According to r2SCAN meta-GGA, a neutral Pd vacancy (next to 2 Co, 8 Fe and 3 Pd) in Fe4CoPdNi2 in Pm (48-atom cell) has an average DOS within approximately ±0.4 eV of the Fermi level of 0.619 states/eV per atom, a DOS spin polarization near EF of -56.57 %, a total magnetization of the cell of 93.17 μ_B and a highest spin magnetic moment among all atomic sites of 3.230 μ_B.

At the r2SCAN+SOC level, a neutral Cu vacancy defect (next to 2 Cu and 10 Pd) in Pd₇Cu₃ intermetallic in C2/m, #12 (cell size N_atoms = 30) shows an average DOS within approximately ±0.4 eV of the Fermi level of 1.009 states/eV per atom.

According to r2SCAN-L, Zr6CN in P-31c has an average DOS within approximately ±0.4 eV of the Fermi level of 0.882 states/eV per atom.

At the optB88-vdW level, AsHfP in P4/nmm, #129 shows an average DOS within approximately ±0.4 eV of the Fermi level of 0.317 states/eV per atom.

At the r2SCAN meta-GGA level, calcium vanadium oxide (CaV₄O₁₀) in Pm, #6 shows an average DOS within approximately ±0.4 eV of the Fermi level of 0.188 states/eV per atom, a DOS spin polarization near EF of 40.51 % and a highest spin magnetic moment among all atomic sites of 0.616 μ_B.

According to GGA-PBEsol, Sn substituting for Ga in Mn2Ir2Co2GaSi in P-4m2 (1 in 4) has an average DOS within approximately ±0.4 eV of the Fermi level of 0.410 states/eV per atom, a DOS spin polarization near EF of 69.29 %, a total magnetization of the cell of 37.02 μ_B and a highest spin magnetic moment among all atomic sites of 3.342 μ_B.

At the r2SCAN meta-GGA level, EuCuSb in P63/mmc shows an average DOS within approximately ±0.4 eV of the Fermi level of 2.074 states/eV per atom, a DOS spin polarization near EF of 97.66 % and a highest spin magnetic moment among all atomic sites of 6.925 μ_B.

According to MGGAC, Nb₂CrFe₃ intermetallic in R3̄m, #166 has an average DOS within approximately ±0.4 eV of the Fermi level of 1.258 states/eV per atom.

According to OFR2, a Pb-on-Ag substitution in silver copper manganese selenide (AgCu₂MnSe₄) in I4̄2m, #121 (substitution level 1/4) has an average DOS within approximately ±0.4 eV of the Fermi level of 0.510 states/eV per atom, a DOS spin polarization near EF of 45.01 %, a total magnetization of the cell of 9.754 μ_B and a highest spin magnetic moment among all atomic sites of 3.296 μ_B.

At the r2SCAN-L level, a vanadium-on-Ti substitution in titanium iridium boride (Ti₂Ir₆B) in Fm3̄m, #225 (substitution level 1/8) shows an average DOS within approximately ±0.4 eV of the Fermi level of 0.519 states/eV per atom.

According to r2SCAN meta-GGA, the (112̄0) surface plane of PoTi in P6₃/mmc, #194 (3.7 Å thick layer) has an average DOS within approximately ±0.4 eV of the Fermi level of 1.943 states/eV per atom.

According to SOGGA, iron titanium oxide (Fe₂Ti₃O₈) in C2/m, #12 has an average DOS within approximately ±0.4 eV of the Fermi level of 0.478 states/eV per atom, a DOS spin polarization near EF of -97.08 % and a highest spin magnetic moment among all atomic sites of 3.582 μ_B.